First-principles data

Compound & Case & Theory & Remark & Density of states at the Fermi level in cation plane 1 [per eV per cation] & Density of states at the Fermi level in cation plane 2 [per eV per cation] & Density of states at the Fermi level in cation plane 3 [per eV per cation] & Density of states at the Fermi level in cation plane 4 [per eV per cation] & Density of states at the Fermi level in cation plane 5 [per eV per cation] & Density of states at the Fermi level in cation plane 6 [per eV per cation] \\
\hline
short-circuited Ru(0001)/ZrO2(111)/Ru(0001) capacitor with a polar Pca2_1 film & 6 cation planes thick, hcp Ru strained to fit the film, abrupt single-domain model, polarization counted from cubic fluorite, polarized from bottom to top, with one O vacancy just under cation plane 3 from the bottom (by its place in the cubic fluorite), on a site that is threefold in the bulk, one per 46 Å², neutral cell, planes counted from the interface that the polarization points away from & r2SCAN+rVV10 & not checked against measurements & 0.094 & 0.0084 & 0.0011 & 0.00052 & 0.0066 & 0.12 \\
MFM capacitor at V = 0 (film: Pca21 HfO2 (001), both electrodes: TiC (111) with Ti termination) & 8 cation planes thick, rock-salt TiC strained to fit the film, abrupt single-domain model, polarization counted from cubic fluorite, planes counted from the interface that the polarization points away from & r2SCAN+rVV10 & not checked against measurements; the film became distorted at an interface & 0.22 & 0.013 & 0.0018 & 0.00030 & 0.0014 & 0.020 \\
short-circuited Rh(111)/Hf0.5Zr0.5O2(111)/Rh(111) capacitor with the film in the ferroelectric Pca2_1 phase & 6 cation planes thick, ordered alloy, fcc Rh strained to fit the film, abrupt single-domain model, polarization counted from cubic fluorite, with 1/2 O added and 1/2 H added for each outermost cation at its top interface, polarized toward the top interface, planes counted from the interface that the polarization points away from & r2SCAN+rVV10 & not checked against measurements & 0.043 & 0.0025 & 0.00011 & 6.8e-05 & 0.0012 & 0.028 \\
a shorted capacitor of wurtzite Al0.67Sc0.33N (0001) between Ru(0001) electrodes & 8 cation planes thick, ordered alloy with zigzag chains of the rarer cation, hcp Ru strained to fit the film, abrupt single-domain model, with 1/3 N removed for each outermost cation at its top interface, polarized toward the top interface, planes counted from the interface that the polarization points away from & r2SCAN+rVV10 & not checked against measurements & 0.029 & 0.0031 & 0.00044 & 0.00011 & 0.00047 & 0.0021 \\
short-circuited W(110)/Hf0.5Zr0.5O2(001)/W(110) capacitor with a polar Pca2_1 film & 8 cation planes thick, ordered alloy, bcc W strained to fit the film, abrupt single-domain model, polarization counted from cubic fluorite, with Sr in place of all the outermost cations and 1 O removed for each outermost cation at its top interface, polarized toward the top interface, planes counted from the interface that the polarization points away from & r2SCAN+rVV10 & not checked against measurements; the film became distorted at an interface & 0.090 & 0.0045 & 0.00021 & 1.7e-05 & 3e-05 & 0.00022 \\
a shorted capacitor of wurtzite Al0.67Sc0.33N (0001) between Ti-ended TiN(111) electrodes & 8 cation planes thick, ordered alloy with zigzag chains of the rarer cation, rock-salt TiN strained to fit the film, abrupt single-domain model, with 1/3 H added for each outermost cation at its top interface, polarized away from the top interface, planes counted from the interface that the polarization points away from & r2SCAN+rVV10 & not checked against measurements; the electrode is strained by up to 5.6% & 0.038 & 0.0051 & 0.00048 & 7.8e-05 & 0.00020 & 0.00096 \\
wurtzite Al0.67Sc0.33N(0001) film sandwiched between two Mo(110) electrodes under short-circuit boundary conditions & 8 cation planes thick, ordered alloy with zigzag chains of the rarer cation, bcc Mo strained to fit the film, single domain, with Ti in place of the metal of the electrode's first plane at its top interface, polarized away from the top interface, planes counted from the interface that the polarization points away from & r2SCAN+rVV10 & not checked against measurements & 0.075 & 0.0093 & 0.0013 & 0.00018 & 0.00028 & 0.0013 \\
short-circuited Pt/BaTiO3/Pt heterostructure (tetragonal P4mm film, all layers (001)-oriented) & 17 cation planes thick, ending in BaO, at -3% biaxial strain, fcc Pt strained to fit the film, abrupt single-domain model, planes counted from the interface that the polarization points away from & r2SCAN+rVV10 & not checked against measurements & 0.016 & 0.011 & 0.00017 & 0.00066 & 6.4e-06 & 3.7e-05 \\
short-circuited Pt/PbZr0.5Ti0.5O3/Pt heterostructure (tetragonal P4mm film, all layers (001)-oriented) & 16 cation planes thick, ending in (Zr,Ti)O2 below and PbO above, ordered alloy, fcc Pt strained to fit the film, abrupt single-domain model, polarized away from the top interface, planes counted from the interface that the polarization points away from & r2SCAN+rVV10 & not checked against measurements & 0.17 & 0.025 & 0.0067 & 0.0011 & 0.00024 & 4.3e-05 \\
MFM capacitor at V = 0 (film: Pca21 Hf0.5Zr0.5O2 (001), both electrodes: TiN (111) with N termination) & 8 cation planes thick, ordered alloy, rock-salt TiN strained to fit the film, abrupt single-domain model, polarization counted from cubic fluorite, planes counted from the interface that the polarization points away from & r2SCAN+rVV10 & not checked against measurements; an electrode reconstructed & 0.00021 & 1.1e-05 & 9.4e-07 & 4.5e-07 & 3.5e-06 & 3.2e-05 \\